First-principles data

* CoCuGe2 (space group Pnnm), on the lattice of IrCuGe2: PBEsol DOS near E_F (about ±0.2 eV) 0.603 states/eV per atom
* SbBNAs (space group R3m): LDA (remark: doubtful) DOS near E_F (about ±0.2 eV) 0.277 states/eV per atom, avg. Fermi velocity v_F 10.16 10⁵ m/s